Q: What does DFT (r2SCAN) give for CrPd5Cu2 in Pbam?
A: The mean Bader charge (Cr) is 1.01 e, the mean Bader charge (Pd) is -0.29 e and the mean Bader charge (Cu) is 0.22 e.

Q: What does DFT (r2SCAN) give for MgTaPt2 in Pmm2?
A: The states at Fermi level with spin-orbit coupling is 0.54 per eV per atom and the cohesive energy with spin-orbit coupling is 5.63 eV/atom.

Q: What does r2SCAN+rVV10 give for Sb2O2(CO3) in Cm?
A: The energy above hull is 57 meV/atom, the cohesive energy is 4.82 eV/atom, the density is 4.94 g/cm³ and the formation energy with spin-orbit coupling is -1.372 eV/atom.

Q: What does r2SCAN+rVV10 give for hungchaoite (MgB4O5(OH)4·7H2O)?
A: The energy above hull is 2 meV/atom, the cohesive energy is 4.53 eV/atom and the density is 1.78 g/cm³.
When it is measured, the density is 1.706 g/cm³ (hungchaoite).

Task: estimate the DFT (r2SCAN) result for C15 EuRh2.
Answer: states at the Fermi level 1.68 per eV per atom

Q: What does r2SCAN+rVV10 give for Cs2Pt3Po4 in Fmmm?
A: The nearest neighbours (Pt–Po) is 2.71 Å and the nearest neighbours (Cs–Cs) is 3.77 Å.

Q: What does DFT (r2SCAN) give for Hf4Cu2O in Fd-3m?
A: The states at the Fermi level per eV per atom of its element (Hf 5d) is 0.83, the states at the Fermi level per eV per atom of its element (Cu 3d) is 0.17 and the states at the Fermi level per eV per atom of its element (O 2p) is 0.049.

Task: estimate the DFT (r2SCAN) result for Ni5Si2 in Cccm.
Answer: interband ε2 (3 eV) 9.4 and interband ε2 (5 eV) 8.0

Task: estimate the r2SCAN+rVV10 result for C8H16O5Sn in C2/c.
Answer: electron mass (along b) 16 m_e

Task: estimate the DFT (r2SCAN) result for CsOs(PO4)2 in P-3.
Answer: volume 16 Å³ per atom

Q: What does r2SCAN+U give for Cu2CoB2O6 in P21/c?
A: The theoretical band gap is 1.4 eV.

Q: What does r2SCAN+rVV10 give for Li2SrCaI6 in R3?
A: The energy of formation is -1.7 eV per atom.

Q: What does DFT (r2SCAN) give for Ba2RhRuO6 in C2/m?
A: The electron mass (at 2° from a) is 6.0 m_e, the electron mass (along b) is 6.8 m_e and the electron mass (at 2° from the normal to the ab plane) is 16 m_e.

Task: estimate the DFT (r2SCAN) result for MnPd14Sn in P4/mmm.
Answer: mean Bader basin volume (Mn) 10.9 Å³, mean Bader basin volume (Pd) 15.5 Å³ and mean Bader basin volume (Sn) 14.6 Å³

Task: estimate the DFT (r2SCAN) result for Li5PaSe5 in C2/m.
Answer: mean Bader charge (Li) 0.90 e, mean Bader charge (Pa) 2.19 e and mean Bader charge (Se) -1.34 e

Task: estimate the DFT (r2SCAN) result for lutetium dititanate in C2/m.
Answer: elastic constant (C46) 15.8 GPa

Task: estimate the DFT (r2SCAN) result for CaHf4N5 in R-3m.
Answer: volume 12 Å³ per atom

Q: What does DFT (r2SCAN) give for Ba3Ag2Al7 in R-3m?
A: The permittivity at 633 nm (ε1) is -4.9 and the permittivity at 633 nm (ε2) is 21.

Q: What does DFT (r2SCAN) give for SrMgBe2H8 in P-3?
A: The field gradient Vzz (Sr) is 0.84 ×10²¹ V/m², the field gradient's asymmetry (Sr) is 0.00, the quadrupole coupling size (Sr) is 6.18 MHz, the highest NQR line (Sr) is 1.03 MHz, the field gradient Vzz (Mg) is -0.92 ×10²¹ V/m² and the field gradient's asymmetry (Mg) is 0.00.

Task: estimate the DFT (r2SCAN) result for TaNi4Ga3 in R-3m.
Answer: energy of formation -0.3 eV per atom

Task: estimate the DFT (r2SCAN) result for LaCuGa in C2/m.
Answer: quadrupole coupling size (Cu) 25.8 MHz, highest NQR line (Cu) 13.1 MHz, field gradient Vzz (Ga) 4.89 ×10²¹ V/m², field gradient's asymmetry (Ga) 0.23, quadrupole coupling size (Ga) 20.2 MHz and highest NQR line (Ga) 10.2 MHz

Task: estimate the DFT (r2SCAN) result for Sc3Ti in Pmm2.
Answer: mean Bader basin volume (Sc) 17.9 Å³ and mean Bader basin volume (Ti) 35.5 Å³

Task: estimate the r2SCAN+rVV10 result for La6SbS5 in C2/m.
Answer: mean Bader basin volume (La) 23.0 Å³, mean Bader basin volume (Sb) 39.9 Å³ and mean Bader basin volume (S) 28.7 Å³

Task: estimate the hybrid DFT (HSE06) result for VO(H2PO2)2·H2O in C2/c.
Answer: theoretical band gap 4.3 eV